Calculated properties

tetragonal BaAgSn3 (101) (I4mm), Ba-terminated, with Sn and Sn beneath
functional: DFT-r2SCAN
workfunction: 2.24 eV

tetragonal Cr5B2P (101) (I4/mcm), P-terminated, with Cr beneath
functional: DFT-r2SCAN
workfunction: 4.63 eV